We ran B2GP-PLYP-D3(BJ)//ωB97X-D3(BJ) on the gas-phase ion-pair formation e⁻ + Pd(allyl)(OH) → Pd(allyl)⁺ + OH⁻ + e⁻ (remark: not checked against measurements) and found that its 0 K thermochemical limit for the reaction is 8.00 eV.
We ran B2GP-PLYP-D3(BJ)//ωB97X-D3(BJ) on the gas-phase dissociative electron attachment e⁻ + Nb(NtBu)(NEt2)2 → Nb(NtBu)(NEt2)⁻ + NEt2 (remark: not checked against measurements; a ground state's spin is unsure) and found that its 0 K thermochemical limit for the reaction is 3.48 eV.
When the gas-phase dissociative ionization e⁻ + As(NMe2) → As⁺ + NMe2 + 2 e⁻ is calculated with r2SCAN-D4//ωB97X-D3(BJ) (remark: not checked against measurements; a ground state's spin is unsure; an atom's spin-orbit lowering may be too small), the 0 K thermochemical limit for the reaction is 12.12 eV.
We ran B2GP-PLYP-D3(BJ)//ωB97X-D3(BJ) on the gas-phase ion-pair formation e⁻ + AlH(NMe3) → AlH⁻ + NMe3⁺ + e⁻ (remark: not checked against measurements) and found that its 0 K thermochemical limit for the reaction is 8.31 eV.
When the gas-phase dissociative electron attachment e⁻ + GaEtCl2 → GaCl2⁻ + C2H5 is calculated with r2SCAN-D4//ωB97X-D3(BJ) (remark: not checked against measurements), the 0 K thermochemical limit for the reaction is -0.18 eV.
When I atom elimination from GeI4 upon gas-phase electron capture to leave the GeI3⁻ anion is calculated with B2GP-PLYP-D3(BJ)//ωB97X-D3(BJ) (remark: not checked against measurements), the 0 K thermochemical limit for the reaction is -1.36 eV.
When the gas-phase ion-pair formation e⁻ + chd → C6H7⁺ (SMILES [CH]1C=CC=CC1) + H⁻ + e⁻ (parent molecule: 1,3-cyclohexadiene) is calculated with ωB97M-V//ωB97X-D3(BJ) (remark: not checked against measurements), the 0 K thermochemical limit for the reaction is 9.07 eV.
We ran r2SCAN-D4//ωB97X-D3(BJ) on the gas-phase dissociative ionization e⁻ + tBuCOOH → (CH3)2CC(O)OH⁺ (rearranged) + CH3 + 2 e⁻ (parent molecule: pivalic acid) and found that its 0 K thermochemical limit for the reaction is 10.13 eV.